Computed values

Calculations on a surface Ru atom (bonded to 9 Ru, and to 2 C of the adsorbate; 0.1 Å above the adsorbate-free surface's top heavy atom) beside the adsorbed product of the step Cu(acac)2 → Cu(acac)* + acac* on pristine ruthenium (0001) substrate (adsorbate coverage of 0.99 per nm²) with r²SCAN on r²SCAN+rVV10 geometries (remark: the product may have lower forms) yield a ground-state Bader charge of Ru of 0.05 e and a q_Bader(Ru) with the core hole (hole charge included) of -0.23 e.